Computed values

* F on O's site in amorphous In-Ga-Zn oxide (In:Ga:Zn = 2:3:1), at an O site originally bonded to Ga at 1.86 Å, Ga at 2.06 Å, In at 2.20 Å, In at 2.23 Å, Fermi level at the conduction band minimum, against ½F2 and ½O2: HSE06 (relaxed in HSE06) (remark: a learned potential made the glass; not checked against measurements; one site in one model) E_form, charge state +1 0.03 eV
* SiH3SiH2SiH2 on Ni/Si-terminated NiSi(111) with 2.6 preadsorbed PF3 per nm², 1.16 nm² surface supercell: rev-vdW-DF2 (remark: this method missed its lab check on clean surfaces) E_form using SiH4 gas and H2 gas as references -0.83 eV, adsorption energy penalty vs. the clean surface (positive = weaker binding) 0.22 eV
* cyclo[C(CC)CHCHCHCH] on O-precovered Mo(110) (10.7 O per nm²), 1.12 nm² surface supercell: rev-vdW-DF2 (remark: this method missed its lab check on clean surfaces; the layer rearranges into a higher form than its reference, and a lower one may exist; the layer has a lower arrangement that the search missed) E_form using CH4 gas and H2 gas as references 8.16 eV, adsorption energy penalty vs. the clean surface (positive = weaker binding) 2.40 eV
* CH2C adsorbed on Al-terminated Al3Ti(110) precovered with 10.7 C per nm², 1.4 nm² cell: rev-vdW-DF2 (remark: this method missed its lab check on clean surfaces; the surface itself rearranges; the layer rearranges into a lower form than its reference; the layer has a lower arrangement that the search missed; may include a further rebuilding of the surface) E_form using CH4 gas and H2 gas as references 1.62 eV
* interstitial O near the interface of amorphous HfO2 on amorphous InGa3Zn2O8, 4.1 Å into the amorphous HfO2 from interface 2, bonded to 2 Hf + 1 O at charge 0, bonded to 5 Hf at charge -2, Fermi level at the VBM of amorphous InGa3Zn2O8, against O2 molecules: DFT (r2SCAN) (remark: one site in one model; not converged with the cell's size; its depth differs with its charge; not checked against measurements) E_form(q = -2) 2.70 eV
* interstitial H near the interface of amorphous ZrO2 on amorphous Al2O3, 0.3 Å into the amorphous Al2O3 from interface 2, bonded to 1 O at charge +1, bonded to 2 Zr at charge -1, Fermi level at the VBM of amorphous ZrO2, against H2 molecules: hybrid DFT (HSE06) (remark: one site in one model; the H stays a proton, with its electrons on the stack's own atoms; not checked against measurements) E_form(q = 0) 1.75 eV
* O interstitial in amorphous In-Zn-O (In:Zn = 5:1), site mean, EF set to the CBM, μ = ½E(O2): hybrid DFT (HSE06) (remark: a learned potential made the glass; not checked against measurements, and a related check on crystals missed) E_form, charge state -2 -0.24 eV
* Al(CH3)F on Al/Rh-terminated RhAl(110) with 6.9 preadsorbed Al(CH3) per nm², 1.01 nm² surface supercell: r²SCAN+rVV10//rev-vdW-DF2 (remark: the same calculation in rev-vdW-DF2 missed its lab check on clean surfaces; the layer rearranges into a higher form than its reference, and a lower one may exist; an adsorbed state may be short-lived) formation energy relative to Al(s), CH4(g), HF(g) and H2(g) -1.15 eV, adsorption energy penalty vs. the clean surface (positive = weaker binding) 1.44 eV